Computed values

| formula | space group | case | method | remark | result |
|---|---|---|---|---|---|
| reaction Ti(NH2)CpCl3* → TiCpCl3* + NH2* on N/Ti-terminated TiN(100) | - | - | harmonic transition-state theory on RPBE//rev-vdW-DF2 | - | log10 of the forward rate constant in s⁻¹ (200 °C) -0.3; log10 of the forward rate constant in s⁻¹ (300 °C) 2.1; log10 of the forward rate constant in s⁻¹ (400 °C) 3.8; log10 of the backward rate constant in s⁻¹ (300 °C, per site at unit coverages) 5.6 |
| amorphous 1:1:2 indium-gallium-zinc oxide | - | O atom (neighbours Ga at 1.89 Å (which has 4 O), Zn at 2.07 Å (5 O), In at 2.21 Å (6 O), In at 2.34 Å (4 O); 3.55 Å from the defect) at an O vacancy holding one H (charge 0; as H on metal; the missing O was bonded to 1 In and 3 Zn; nearest metals Zn at 1.7 Å, In at 1.9 Å, Zn at 2.1 Å, Zn at 2.6 Å and Zn at 3.5 Å) | HSE06 on r2SCAN geometries | a learned potential made the glass; it may ionize in a larger cell; this form is never the stable one in HSE06 | net s spin on the atom (in its PAW sphere) 0.010 electrons; net p spin on the atom (in its PAW sphere) 0.054 electrons |
| single ruthenium adatom on copper (100) subjected to 1.5% in-plane biaxial compression | - | - | transition-state theory on r2SCAN+rVV10 | not checked against measurements; the prefactor is assumed, and may be tenfold off | rate per path of exchange with a surface atom (25 °C) 0.00036 s⁻¹; rate per path of exchange with a surface atom (100 °C) 0.59 s⁻¹; rate per path of exchange with a surface atom (250 °C) 2800 s⁻¹; rate per path of exchange with a surface atom (400 °C) 300000 s⁻¹ |
| Si–H bond breaking by F⁻ attack on SiH₂(GeH₃)-H in water (cluster model for SiGe) | - | 3 additional explicit H₂O, etchant at 1 mol L⁻¹, associative reaction path | ωB97M-V/C-PCM//B3LYP-D4 | this method missed its lab check | Gibbs energy of the reactant complex relative to the separated reactants (25 °C) 42.3 kJ/mol; Gibbs energy of the first transition state relative to the separated reactants (Si-F forms, 25 °C) 47.1 kJ/mol; Gibbs energy of the intermediate relative to the separated reactants (adduct, 25 °C) 36.5 kJ/mol; Gibbs energy of the second transition state relative to the separated reactants (Si-H breaks and H transfer, 25 °C) 112.5 kJ/mol; Gibbs energy of the product complex relative to the separated reactants (25 °C) -33.4 kJ/mol |
| InGaZnO4 (R3m) with Ta on 11.1% of the Ga sites (1.4×10²¹ cm⁻³) | - | crystal with Ga and Zn in separate layers, periodic array of neutral dopants, at the undoped r2SCAN lattice, no spin-orbit coupling | HSE06 on r2SCAN geometries | not checked against measurements | shift of the valence band edge on doping (aligned at the host's cores) -0.123 eV; spectral weight kept by the valence band edge 88 %; share of the valence band edge on Ta 0.2 %; shift of the conduction band edge on doping (aligned at the host's cores) -0.259 eV; spectral weight kept by the conduction band edge 99 %; share of the conduction band edge on Ta 1.1 % |
| bare RuAl(110) surface | - | Cl atom (bonded to Nb) of intact adsorbed NbCl5, adsorption density 1.00 nm⁻² | r2SCAN ΔSCF on r2SCAN+rVV10 geometries | not checked against measurements; at best metastable, as a reacted form is lower | initial-state part of the Cl 2p3/2 shift (relative to Cl bonded to Nb in gaseous NbCl5, 2.27 Å from its heavy neighbour, after adding the adsorbate-free surface's work function) -2.10 eV |
| reaction CoH(tmeda)Cl* → Co(tmeda)Cl* + H* on Al/Co-terminated CoAl(110) | - | tmeda: tetramethylethylenediamine | harmonic transition-state theory on r2SCAN+rVV10//rev-vdW-DF2 | the same calculation in rev-vdW-DF2 missed its lab check on barriers; the energy of spin polarization is rev-vdW-DF2's; the program warned about an electronic state; may be too high, as its change with spin is borrowed; the slab's lower magnetic state isn't used | log10 of the forward rate constant in s⁻¹ (200 °C) 10.5; log10 of the forward rate constant in s⁻¹ (300 °C) 10.9; log10 of the forward rate constant in s⁻¹ (400 °C) 11.2 |
| Si(100)-(2×1) with the dangling bond of every dimer atom saturated by one H | - | C atom (in C5H3F6O2; bonded to 2 C and O) of reacted hexafluoroacetylacetone (enol) (turned into C5H3F6O2 (with H from the slab, on Si)), adsorption density 0.85 nm⁻² | r2SCAN+rVV10 | other products may be lower | shortest bond length C-C 1.34 Å; longest bond length C-C 1.51 Å; bond length C-O 1.34 Å; height above the adsorbate-free surface's top heavy atom 3.6 Å |
| gas-phase reaction Al(CH3CH(CH3)O)(CH3)2 + Si(OH)2(OSiH3)2 → Al(OSi(OH)(OSiH3)2)(CH3CH(CH3)O)(CH3) + CH4 | - | second reactant: a molecular model of a geminal silanol; surface modeled: silica | r2SCAN-D4//ωB97X-D3(BJ) | not checked against measurements | activation enthalpy at 298 K (from separated reactants, singlet path) -60.5 kJ/mol |
| Si₀.₅Ge₀.₅(100)-2×1 with 1 ML of H (one on every dimer atom) | - | C atom (in C4H9O; bonded to 2 H and 2 C; one of 2 alike) of reacted butanal (turned into C4H9O (with H from the slab, on Si)), adsorption density 0.82 nm⁻² | PBEsol ΔSCF on r2SCAN+rVV10 geometries | not checked against measurements; one random arrangement of the alloy; other products may be lower | core-level C 1s binding-energy shift (relative to C bonded to 2 H and 2 C in gaseous butanal, 1.52 and 1.52 Å from its heavy neighbours) -1.73 eV |
| B1 tantalum monocarbide | - | Ti incorporated on the Ta sublattice | PBEsol | not checked against measurements | isotropic principal value of the elastic dipole (positive if it expands the crystal) -3.9 eV |
| wurtzite Al₀.₆₇Sc₀.₃₃N(0001) capacitor with short-circuited Al(111) electrodes | - | 8 cation planes thick, ordered alloy with zigzag chains of the rarer cation, fcc Al strained to fit the film, abrupt single-domain model, with 1/3 H added for each outermost cation at its top interface, polarized away from the top interface | LDA on r2SCAN+rVV10 geometries | not checked against measurements; an electrode reconstructed | out-of-plane electric field in the film (negative if it opposes the polarization) 0.6 MV/cm |
| the gas-phase dissociative electron attachment e⁻ + CoClBr → CoBr + Cl⁻ | - | - | r2SCAN-D4//ωB97X-D3(BJ) | not checked against measurements | thermochemical threshold energy at 0 K 0.72 eV |
| gaseous GaCl2(OSiMe3)⁺ | - | doublet, cation of: dichloro(trimethylsiloxo)gallium | ωB97X-D3(BJ) | - | zero-point energy 3.165 eV |
| gas-phase dissociative ionization e⁻ + SiF3(NHMe) → SiF2(NHMe)⁺ + F + 2 e⁻ | - | - | r2SCAN-D4//ωB97X-D3(BJ) | not checked against measurements | thermochemical threshold energy at 0 K 14.23 eV |
| the gas-phase dissociative electron attachment e⁻ + Mo(OH)4 → Mo(OH)3⁻ + OH | - | - | r2SCAN-D4//ωB97X-D3(BJ) | not checked against measurements | thermochemical threshold energy at 0 K 2.95 eV |
| Al-doped zinc-blende Ga₀.₇₅Sc₀.₂₅N (16.7% of cations replaced) | - | 0 GPa, Ga₂₈Sc₁₂Al₈N₄₈ quasirandom supercell, single configuration | r2SCAN+rVV10 | - | effective coordination number of Ga 4.0; mean bond length of Ga 1.959 Å; effective coordination number of Sc 4.0; mean bond length of Sc 2.069 Å; effective coordination number of Al 4.0; mean bond length of Al 1.903 Å |
| layered hexagonal phase of AlN with a gadolinium cation fraction of 8.33%, constrained to stay flat | - | in-plane lattice fixed to that of wurtzite (0001) at 0% biaxial strain, one Al₄₄Gd₄N₄₈ special quasirandom structure | HSE06 on r2SCAN+rVV10 geometries | not checked against measurements | energy relative to the wurtzite film 420.5 meV per formula unit |
| gas-phase dissociation TaCl3(OMe) → TaCl2(OMe) + Cl | - | - | r2SCAN-D4//ωB97X-D3(BJ) | not checked against measurements | bond dissociation energy at 0 K 4.41 eV |
| amorphous InGaZnO₄ (a-InGaZnO₄) | - | O atom (bonded to 4 In; 3.07 Å from the defect) at an O vacancy (charge 0; the missing O was bonded to 1 In, 1 Ga and 2 Zn; nearest metals In at 1.7 Å, Ga at 1.7 Å, Zn at 2.4 Å, Zn at 2.8 Å and In at 3.6 Å) | r²SCAN | not checked against measurements; a learned potential made the glass; with the core hole its sign may differ | initial-state O 1s binding-energy shift (relative to its element's mean in the defect-free film) 0.14 eV; initial-state O 1s binding-energy shift (relative to the same atom without the defect) -0.28 eV |
| perovskite-type SrTiO₃ in which hafnium replaces 1 of the titanium atoms in 4 formula units | - | P1 phase, (110) film epitaxially constrained to the SrRuO₃ lattice, pseudocubic axes a ≤ b, single domain at constant strain and 0 K | r2SCAN+rVV10 with PBEsol's Born charges and ε∞ | this method missed its lab check; a very soft mode makes the permittivity uncertain normal to the film; for one orientation of the dopants; the cell is polar, so this may be a frozen ferroelectric's response; omits the quantum motion that keeps real SrTiO3 non-polar | mean static permittivity 117; static permittivity normal to the film 166; static permittivity along a 121; static permittivity along b 143; static permittivity along c 85.7 |
| SiMe3(OEt) adsorbed on bare Mo(110) | - | not dissociated, surface concentration 0.89E14 cm-2 | rev-vdW-DF2 | the same calculation in r2SCAN+rVV10 missed its lab check | adsorption energy (negative if bound) -0.93 eV |
| heavily H-doped ZnO (P6₃mc) at a doping level of 8.8×10²⁰ cm⁻³ (2.08% of O replaced) | - | regular array of uncharged dopant atoms, r2SCAN-optimized cell of the undoped host, site point group 3m, spin-orbit effects omitted | HSE06 on r2SCAN geometries | not checked against measurements; another form is close in energy, and other methods may prefer it | Fermi level above the conduction band edge (undoped host with as many electrons in rigid bands) 1.011 eV; density of states at the Fermi level (undoped host with as many electrons in rigid bands) 1.7e+21 per eV per cm³ |
| TiSi₂ (titanium disilicide) | Fddd | interstitial Cl, ground-state site, kick-out geometry with Cl on the Si site, Cl neighbors: 5 Ti and 10 Si, matrix Si shifted off-lattice | r²SCAN | - | vibrational energy ħω of Cl in the fixed host (lowest of three modes) 27 meV; vibrational energy ħω of Cl in the fixed host (middle of three modes) 27 meV; vibrational energy ħω of Cl in the fixed host (highest of three modes) 30 meV |